formula  case  theory  remark  result
gaseous TiCp2Me2  name: bis(cyclopentadienyl)dimethyltitanium  ωB97M-V//ωB97X-D3(BJ)  -  C 2p contribution to the orbital from which the electron is removed in vertical ionisation 82 %; Ti 3d contribution to the orbital from which the electron is removed in vertical ionisation 13 %; root-mean-square orbital radius r_rms of the electron removed by vertical ionization 2.4 angstrom
[MoO₃(C₂H₃O₂)(OH)]2- + C₂H₄O₂ = [MoO₃(C₂H₃O₂)₂(H₂O)]2- (aqueous)  ligand, in any protonation state: acetate  r2SCAN-D4/SMD//B3LYP-D4 with 12 explicit outer waters  not checked against measurements, and ωB97M-V/SMD's mean absolute error on binding constants is 1.8 log units; a species often fell apart among outer waters  log Keq at 25 °C 2.7
gaseous (cyclopentadienyl)tris(dimethylamido)zirconium (ZrCp(NMe2)3)  C atom (bonded to H, 2 C and Zr; one of 5 alike), molecule in vacuo  RPBE ΔSCF on r2SCAN+rVV10 geometries  its lab check passed, but lacked some of these elements  C 1s binding energy (referenced to the vacuum level, calibrated to one measured line) 289.74 eV; C 1s core-level shift with respect to C bound to 4 H atoms in gaseous CH₄ -1.10 eV
the gas-phase dissociative electron attachment e⁻ + P(OMe) → P + OCH3⁻  -  PBE0-D3(BJ)//ωB97X-D3(BJ)  not checked against measurements  thermochemical threshold at 0 K 1.84 eV